With r²SCAN, we obtain for Y2PdGa intermetallic in Amm2 a lightness (L*) of 79, an a* of -4, a CIE b* of 12 and a chroma (C*ab) of 13.